Calculated properties

We ran DFT (PBE) on GeSi5 [Pmma] (at 3 GPa) (remark: doubtful) and found that its electron effective mass is 0.26 m_0.
When RbBi2 [Fd-3m, No. 227] is calculated with DFT (PBEsol), the mean atomic volume is 36 Å³ per atom.